SG4 run on Nb2W (I4/mmm), (001) surface, 19.4 Å film finished: mean density of states in a window of roughly ±0.2 eV centred on E_F = 1.065 states/eV per atom
HSE run on (100) Ag8Y surface (I4/mmm), 8.8 Å thick film (remark: doubtful) finished: mean density of states in a window of roughly ±0.2 eV centred on E_F = 0.401 states/eV per atom
r²SCAN run on ScIrAl2 (Cmcm), (001) surface, 7.0 Å film finished: mean density of states in a window of roughly ±0.2 eV centred on E_F = 0.438 states/eV per atom
HSE run on (100) In8Sr surface (I4/mmm), 4.9 Å thick film (remark: doubtful) finished: mean density of states in a window of roughly ±0.2 eV centred on E_F = 0.739 states/eV per atom
N12 run on Hf5NbFe4 (P4/mmm), (101) surface, 12.2 Å film (remark: doubtful) finished: mean density of states in a window of roughly ±0.2 eV centred on E_F = 0.842 states/eV per atom
r²SCAN run on Cu2RhBa, (11-20) film, with a thickness of about 8 Å, orientation given in the ordered crystal's own axes finished: mean density of states in a window of roughly ±0.2 eV centred on E_F = 0.503 states/eV per atom
MGGAC run on Pd6Ag2B (Fm-3m) finished: mean density of states in a window of roughly ±0.2 eV centred on E_F = 0.328 states/eV per atom
HSE run on GeSi8C (R3m), (11-20) surface, 5.6 Å film finished: mean density of states in a window of roughly ±0.2 eV centred on E_F = 0.153 states/eV per atom
r²SCAN+D3(BJ) run on W2ReS6 (Cm), sheet, 1 layer finished: mean density of states in a window of roughly ±0.2 eV centred on E_F = 0.476 states/eV per atom
MS1 run on MoTiN (P4/nmm) finished: mean density of states in a window of roughly ±0.2 eV centred on E_F = 0.560 states/eV per atom
GGA-PBEsol run on FeCo5 (P4/mmm), (110) surface, 5.2 Å film finished: mean density of states in a window of roughly ±0.2 eV centred on E_F = 1.324 states/eV per atom, degree of spin polarisation around E_F = -75.20 %, maximum local spin moment = 2.880 μB
HSEsol run on SrNiGe2 (Cmmm), (100) surface, 8.3 Å film finished: mean density of states in a window of roughly ±0.2 eV centred on E_F = 0.431 states/eV per atom
HSE12 run on (10-10) IrSc6Sb2 surface (P-62m), 13.2 Å thick film finished: mean density of states in a window of roughly ±0.2 eV centred on E_F = 0.606 states/eV per atom
GGA-PBEsol run on ZnHf2N, (11-20) film, roughly 10 angstroms thick, using the ordered phase's crystallographic axes, outermost zinc atoms replaced by cadmium finished: mean density of states in a window of roughly ±0.2 eV centred on E_F = 0.486 states/eV per atom
GGA-PBEsol run on AgYLaMg (P4mm) finished: mean density of states in a window of roughly ±0.2 eV centred on E_F = 1.004 states/eV per atom, mean Fermi speed = 2.589 10⁵ m/s
GGA-PBEsol run on (11-20) PdIr2Fe surface (R3m), 5.4 Å thick film finished: mean density of states in a window of roughly ±0.2 eV centred on E_F = 1.196 states/eV per atom, degree of spin polarisation around E_F = 9.89 %, maximum local spin moment = 2.865 μB
GGA-PBEsol run on (110) Cu3Ag2 surface (P4/nmm), 8.1 Å thick film finished: mean density of states in a window of roughly ±0.2 eV centred on E_F = 0.303 states/eV per atom
r²SCAN+SOC run on Mg3Y3Pd2Au (P-62m), (10-10) surface, 12.9 Å film finished: mean density of states in a window of roughly ±0.2 eV centred on E_F = 0.828 states/eV per atom
HSE run on (001) Al4CoY2Ge2 surface (I4/mmm), 9.7 Å thick film finished: mean density of states in a window of roughly ±0.2 eV centred on E_F = 0.466 states/eV per atom
GGA-PBEsol run on Ni2Si, (100) film, approx. thickness 8 Å, Pd instead of the outermost Ni finished: mean density of states in a window of roughly ±0.2 eV centred on E_F = 0.386 states/eV per atom
HSE run on (010) monoclinic Pt3Si surface, 11.7 Å thick film finished: mean density of states in a window of roughly ±0.2 eV centred on E_F = 0.335 states/eV per atom
GGA-PBEsol run on CuTiZr, (110) film, approx. thickness 9 Å, Ag instead of the outermost Cu finished: mean density of states in a window of roughly ±0.2 eV centred on E_F = 1.069 states/eV per atom, degree of spin polarisation around E_F = 1.95 %, maximum local spin moment = 0.649 μB
HSE run on (001) NbTa2O6 surface (P42/mnm), 13.0 Å thick film finished: mean density of states in a window of roughly ±0.2 eV centred on E_F = 0.320 states/eV per atom
GGA-PBEsol run on (100) GaNi7As2 surface (I4/mmm), 7.2 Å thick film (remark: doubtful: the cells may differ in a second way, such as a distortion that only some of them made, so their differences needn't come from the stated change) finished: mean density of states in a window of roughly ±0.2 eV centred on E_F = 0.923 states/eV per atom
GGA-PBEsol run on (010) Mo2W2Ta3 surface (P-1), 11.9 Å thick film finished: mean density of states in a window of roughly ±0.2 eV centred on E_F = 0.728 states/eV per atom
rev-vdW-DF2 run on InSrN, (100) film, roughly 10 angstroms thick, using the ordered phase's crystallographic axes, outermost indium atoms replaced by lithium finished: mean density of states in a window of roughly ±0.2 eV centred on E_F = 0.635 states/eV per atom
HSE run on (110) InRh3Mg2 surface (P4/mmm), 4.4 Å thick film finished: mean density of states in a window of roughly ±0.2 eV centred on E_F = 0.433 states/eV per atom
r²SCAN run on Al3Ni3Co (Imm2) finished: mean density of states in a window of roughly ±0.2 eV centred on E_F = 0.604 states/eV per atom, degree of spin polarisation around E_F = -24.65 %, maximum local spin moment = 1.626 μB
r²SCAN run on SnPd2Sc2 (P4/mbm) finished: mean density of states in a window of roughly ±0.2 eV centred on E_F = 0.486 states/eV per atom
GGA-PBEsol run on Ba4SrZn5 (P4/mmm) finished: mean density of states in a window of roughly ±0.2 eV centred on E_F = 0.789 states/eV per atom
HSE run on (001) FeSc4Te surface (C2/c), 5.1 Å thick film finished: mean density of states in a window of roughly ±0.2 eV centred on E_F = 0.621 states/eV per atom
HSE run on (10-10) D019 Fe3Ge surface (P63/mmc), 4.4 Å thick film finished: mean density of states in a window of roughly ±0.2 eV centred on E_F = 0.362 states/eV per atom, degree of spin polarisation around E_F = -39.97 %, maximum local spin moment = 2.966 μB